We ran vdW-DF3-opt2 on tetragonal Ag1 Cu2 Zn1 (space group P4/mmm) and found that its volume is 13.4 Å³/atom. When cubic Ba2 Lu1 O6 P1 (space group Fm-3m) (-0.8% equibiaxial strain in (001)) is calculated with HISS+SOC, the lowest optical phonon at the zone centre (negative if imaginary) is 144.7 cm⁻¹. We ran DFT-LDA on CsCl-type ScPt and found that its density of states within about 0.2 eV of the Fermi level is 0.637 states/eV per atom, its mean Fermi velocity is 6.898 10⁵ m/s, its shear modulus (Hill average) is 44.86 GPa, its Young's modulus (Hill average) is 123.2 GPa, its elastic constant C11 is 200.1 GPa and its elastic constant C12 is 143.1 GPa. When cubic Cl1 Se1 Y1 (space group F-43m) (using the LaSeCl cell parameters) is calculated with GW (G0W0 from PBE), the theoretical smallest direct gap is 3.824 eV and the median energy of the optical transitions is 6.577 eV. We ran GGA-PBEsol on cubic cesium aluminum hydride (CsAlH4) (space group F-43m) and found that its theoretical smallest direct gap is 4.356 eV. We ran GW (G0W0 from PBE) on trigonal Cd2 Mg1 S2 Te1 (space group P3m1) (at p = 1.5 GPa) and found that its theoretical smallest direct gap is 0.799 eV. We ran r²SCAN on trigonal Ba1 La1 Sn2 Zn2 (space group P-3m1) (remark: doubtful) and found that its Drude plasma energy (along c) is 0.361 eV and its resistivity times mean free path, ρλ (along c) is 1114 10⁻¹⁶ Ω m². When ZrPtO4 (space group I41md) is calculated with GGA-PBEsol, the energy of formation is -1.95 eV/atom. We ran GGA-PBEsol on orthorhombic Al1 Cu3 (space group Pmm2) and found that its electron-phonon coupling constant λ is 0.224 and its electrons' mean free path at 300 K is 19.86 nm. When orthorhombic Bi1 O4 Se2 Y3 (space group Amm2) is calculated with MACE-MPA-0 (machine-learned potential), the volume is 18.3 Å³/atom. We ran GW (G0W0 from HSE06) on delafossite silver aluminate (space group R-3m) (-1.5% equibiaxial strain in (10-10)) and found that its theoretical smallest direct gap is 4.011 eV. When tetragonal Ta2 Zr5 (space group I4/mmm) is calculated with r2SCAN-L, the energy of formation is 0.08 eV/atom. When cubic Ca4 O13 Sc6 (space group I-43m) is calculated with HSE (remark: without LO-TO splitting), the top optical phonon is 702 cm-1. We ran r²SCAN on Ga3AlSbP3 (space group Pm) and found that its volume is 22.3 Å³/atom. When hexagonal Ca1 Ni1 (space group P63/mmc) is calculated with r²SCAN, the density is 3.784 g/cm³, the mean distance to the nearest neighbour is 2.610 Å, the lattice constant a is 4.677 Å, the lattice constant c is 4.575 Å and the mean distance from the Ca site to its 6 nearest neighbours is 2.933 Å. When triclinic As5 Ba1 Ca8 P1 (space group P1) is calculated with r²SCAN (remark: doubtful), the mean electron mass is 0.75 m_e. When Na2LaBiTeS3 (space group Pm) is calculated with DFT-LDA, the energy of mixing from Na2LaBiTe4 and Na2LaBiS4 in the P2/m structure is 6.619 meV/atom. When trigonal Al1 Co2 Ge2 (space group P-3m1) (+2% equibiaxial strain in (0001)) is calculated with HSEsol+SOC, the theoretical band gap is 0.00 eV. We ran SCAN on SnHfSi2O8 (space group Cmmm) and found that its volume is 9.9 Å³/atom. When chalcopyrite lithium thioindate is calculated with HSEsol+SOC, the mean electron mass is 0.30 m_e. We ran HSE06+D3 on H3SBr (space group R3m) (+3% uniaxial strain along [1-100]) and found that its theoretical band gap is 5.61 eV. When K2Na2SiO4 (space group C2/m) is calculated with SCAN (remark: doubtful: it includes the strain energy of another functional's geometry), the energy of formation is -1.76 eV/atom. We ran PET-MAD-S 1.6+D3(BJ) (machine-learned potential) on rhombohedral rubidium hexachlorozirconate (Rb2ZrCl6) (space group R-3) (+1.2% equibiaxial strain in (11-20)) (remark: without LO-TO splitting) and found that its top optical phonon is 331 cm-1. When monoclinic nickel tungstate is calculated with BLYP+U (remark: not the ground state), the net moment is 0.33 μB/atom. Measurements on unstrained CuAlS2 (chalcopyrite, I-42d) find a refractive index of 2.4. When CuAlS2 (space group P63/mmc) (-1.2% uniaxial strain along [11-20]) is calculated with r²SCAN, the lowest optical phonon at the zone centre (negative if imaginary) is 25.91 cm⁻¹, the mean electronic relative permittivity is 6.308 and the long-wavelength refractive index (mean over directions) is 2.512. When monoclinic Nb1 Si2 Ti1 (space group C2/m) is calculated with PET-MAD-S 1.6 (machine-learned potential), the energy of formation is -0.42 eV/atom. We ran r²SCAN on monoclinic Au5 Mo1 (space group C2/m) and found that its net moment is 0.22 μB/atom. We ran LDA+U on rhombohedral F6 Fe1 Ge1 (space group R-3) and found that its largest spin moment on one atom is 3.680 μB. When Ca3Ga2As4 (space group C2/c) is calculated with MACE-MPA-0 (machine-learned potential), the lowest optical phonon at the zone centre (negative if imaginary) is 65.46 cm⁻¹. We ran GGA-PBEsol on rhombohedral Ba1 La2 O6 Sn1 (space group R3) (under uniaxial strain of -3% in the [0001] direction) and found that its static permittivity is 18.6. We ran MACE-MPA-0 (machine-learned potential) on cubic O1 Y4 (space group Pm-3m) and found that its shear modulus (Hill average) is 41.40 GPa, its Young's modulus (Hill average) is 101.8 GPa, its elastic constant C11 is 95.47 GPa, its elastic constant C12 is 46.30 GPa, its elastic constant C44 is 58.70 GPa and its highest zone-centre vibration of the computed cell is 264.8 cm⁻¹. When NdGeBi (space group Cmcm) is calculated with PBEsol+U+D3(BJ), the net moment is 1.02 μB/atom.